Simulation summary

At the DFT (PBE) level, D022 Al<sub>3</sub>Zr(100) (5.9 Å thick film) shows a surface energy σ of 1.75 J/m^2. At the PET-OMat-S (machine-learned potential) level, Ga<sub>3</sub>AsN<sub>2</sub>(010) (Cmc2<sub>1</sub>, No. 36) (8.9 Å thick film) shows a surface energy σ of 0.85 J/m^2. According to DFT (PBE), ordered Hf<sub>0.5</sub>Ti<sub>0.5</sub>Si(100) (Pmn2<sub>1</sub>, No. 31) (5.5 Å thick film) (remark: doubtful: it includes the strain energy of another functional's geometry) has a surface energy σ of 1.85 J/m^2. At the vdW-DF-cx level, the (100) surface of NaZnAs (P4/nmm) (10.3 Å film) (remark: doubtful: it includes the strain energy of another functional's geometry) shows a surface energy σ of 0.75 J/m^2. According to SevenNet-l3i5 (machine-learned potential), ordered Hg<sub>0.5</sub>Zn<sub>0.5</sub>Te(11-20) (P3m1, No. 156) (6.8 Å thick film) has a surface energy σ of 0.11 J/m^2. At the DFT (r2SCAN) level, MnP-type PtGe(100) (Pnma, No. 62) (5.7 Å thick film) (remark: doubtful: it includes the strain energy of another functional's geometry) shows a surface energy σ of 1.34 J/m^2. At the DFT (PBE) level, a (010)-oriented surface of güggenite (Cu<sub>2</sub>MgO<sub>3</sub>) (9.5 Å thick film) shows a surface energy σ of 1.23 J/m^2. At the DFT (r2SCAN) level, MoTiHf<sub>2</sub>C<sub>4</sub>(010) (C2/m, No. 12) (7.9 Å thick film) (remark: doubtful: it includes the strain energy of another functional's geometry) shows a surface energy σ of 3.29 J/m^2.